Computed values

According to r²SCAN+SOC, a Hf atom occupying a Ti lattice site in rhombohedral MgTi$_3$N (R$\bar{3}$m) (1 of 21 replaced) (remark: doubtful: it includes the strain energy of another functional's geometry) has a substitution energy E$_{sub}$ of 0.27 eV. According to TM, a Pd atom occupying a Pt lattice site (site 2 of 4) in orthorhombic Ca$_2$HfPt$_7$P$_3$ (F222) (1 of 14 replaced) (remark: doubtful: it includes the strain energy of another functional's geometry) has a substitution energy E$_{sub}$ of 0.22 eV. At the r²SCAN+D3(BJ) level, Hf substituting for Mg in MgSiO3 post-perovskite (Cmcm) (1 in 12) shows a substitution energy E$_{sub}$ of 4.24 eV. At the HSE06 level, a Rh atom occupying an Ag lattice site in tetragonal AgInS$_2$ (1 of 8 replaced) (remark: doubtful: it includes the strain energy of another functional's geometry) shows a substitution energy E$_{sub}$ of 1.30 eV. According to PBEsol, a Si atom occupying an As lattice site in hexagonal Ta$_5$As$_2$P$_3$ (P$\bar{6}$m2) (1 of 6 replaced) has a substitution energy E$_{sub}$ of 0.98 eV. At the LDA level, a Bi atom occupying a Si lattice site in cubic Sn$_6$SiO$_8$ (F$\bar{4}$3m) (1 of 4 replaced) (remark: doubtful: it includes the strain energy of another functional's geometry) shows a substitution energy E$_{sub}$ of 6.54 eV. At the r²SCAN+SOC level, a Sb atom occupying a Si lattice site in trigonal Ti$_6$Ge$_2$Si (P31m) (1 of 6 replaced) shows a substitution energy E$_{sub}$ of 1.39 eV. At the r²SCAN+SOC level, an As atom occupying a Ge lattice site (next to 4 Si) in monoclinic GeSi$_3$ (Pm) (1 of 8 replaced) shows a substitution energy E$_{sub}$ of 0.38 eV. At the LDA level, a Si atom occupying an As lattice site (site 2 of 5) in triclinic Ga$_3$Al$_3$PAs$_5$ (P1) (1 of 10 replaced) (remark: doubtful: it includes the strain energy of another functional's geometry) shows a substitution energy E$_{sub}$ of 1.92 eV. According to SevenNet-l3i5 (machine-learned potential), a F atom occupying an O lattice site (next to 2 Ti) in trigonal Sr$_3$ScTi$_2$O$_9$ (P$\bar{3}$m1) (1 of 18 replaced) has a substitution energy E$_{sub}$ of -3.26 eV. According to r²SCAN+rVV10, Pb substituting for Ca (site 2 of 2) in Ca3V2O8 (C2/m) (1 in 12) (remark: doubtful: the cell isn't fully relaxed) has a substitution energy E$_{sub}$ of 4.53 eV. At the r²SCAN level, a Sb atom occupying a Si lattice site (site 4 of 6) in orthorhombic Si$_8$CGe$_7$ (Pmm2) (1 of 16 replaced) shows a substitution energy E$_{sub}$ of 0.91 eV. According to PBEsol, a Mn atom occupying a Sc lattice site in tetragonal YSc$_2$Pt$_9$ (P4/mmm) (1 of 4 replaced) has a substitution energy E$_{sub}$ of 3.31 eV. According to r²SCAN, Cd substituting for Pd (site 1 of 5) in MgPd14Sb (P4/mmm) (1 in 28) has a substitution energy E$_{sub}$ of -1.07 eV. At the r²SCAN level, N substituting for O (site 1 of 2) in AuBiOSe (P21) (1 in 8) (remark: doubtful: it includes the strain energy of another functional's geometry) shows a substitution energy E$_{sub}$ of 3.69 eV. At the PBEsol level, P substituting for Ge in ilmenite-type ZnGeO3 (R-3) (1 in 8) shows a substitution energy E$_{sub}$ of 0.86 eV.